1. orthorhombic FeHfSi₂ (Immm, No. 71), (011) surface plane, Si-terminated, with Fe beneath: DFT (r2SCAN) work function 4.43 eV
2. C12H10O2PbS2 (P21/c), (001) surface, ending in H over H (out of HO), half a plane of H2C4, O (out of HO), C and C, from the bulk band edges: hybrid DFT (HSE06) electron affinity (EA) 3.22 eV